1. SiHI2 adsorbed on Ru/Si-terminated CsCl-type RuSi(110) precovered with 3.1 PF3 per nm², slab area 0.97 × 10⁻¹⁴ cm² per cell: r2SCAN+rVV10//rev-vdW-DF2 (remark: the same calculation in rev-vdW-DF2 missed its lab check on clean surfaces) formation energy E_f with respect to gaseous HI, SiH4 and H2 -3.03 eV, ΔΔE_ads vs. clean surface (positive = weaker binding) 0.61 eV
2. adsorbed NiCl on Al-terminated NiAl(100): RPBE//rev-vdW-DF2 (remark: the same calculation in rev-vdW-DF2 missed its lab check) ΔEf (vs. Ni(s), HCl(g), H2(g)) -2.01 eV